{"compound": "BVO₄", "space_group": "I4̄, no. 82", "system": "uniaxial strain ε = +0.8% along [110]", "method": "PBEsol", "lowest optical phonon frequency at Γ (imaginary shown as negative) [cm⁻¹]": 74.60, "average ε∞": 3.543, "long-wavelength index of refraction (isotropic average)": 1.882}
{"compound": "Cd₂I₃Cl", "space_group": "R3̄m, no. 166", "method": "PBE+D3(BJ)", "lowest optical phonon frequency at Γ (imaginary shown as negative) [cm⁻¹]": 37.28, "average ε∞": 4.762, "long-wavelength index of refraction (isotropic average)": 2.182}